DFT results

Within SCAN, RbO4Br (space group Pnma) is found to have an electron band mass of 0.79 m0.
A nanosheet of CoTeMoO6 (space group P21212) (2 monolayers) was studied in r²SCAN (remark: not the ground state), where its electron band mass equals 1.97 m0.
Within sX-LDA, BeZnS2 (space group Pmn21) is found to have an electron band mass of 0.37 m0.
Within GGA-PBEsol, SrMg5Se6 (space group C2/m) (remark: doubtful) is found to have an electron band mass of 0.15 m0.
BeCdSe2 (space group Pna21) was studied in GGA-PBEsol, where its electron band mass equals 0.16 m0.
Ba3Sr2Nb4O15 (space group P3m1) was studied in r²SCAN, where its electron band mass equals 0.95 m0.
Within r²SCAN, CsTlK2S2 (space group Pmn21) is found to have an electron band mass of 0.72 m0.
Within r²SCAN, Mg5S4Te (space group I4/m) (remark: doubtful) is found to have an electron band mass of 0.33 m0.
In2SeS (space group Imm2) was studied in HSE06+D3(BJ), where its electron band mass equals 0.15 m0.
Within r²SCAN, KGaS2 (space group Pna21) is found to have an electron band mass of 0.42 m0.
Within HSE, MgBeSi2P4 (space group I-4) is found to have an electron band mass of 0.36 m0.
wolframite-type GaTaO4 was studied in LDA, where its electron band mass equals 0.91 m0.
Within rVV10, a nanosheet of CdCl2-type NiO2 (1-layer slab) is found to have an electron band mass of 1.05 m0.
Al2MnWO8 (space group Cmmm) was studied in HSE, where its electron band mass equals 0.55 m0.
Within r²SCAN, Cs2K2CdP2 (space group R-3m) is found to have an electron band mass of 0.32 m0.
Ca4PoTe3 (space group Pm-3m) was studied in GAM, where its electron band mass equals 0.40 m0.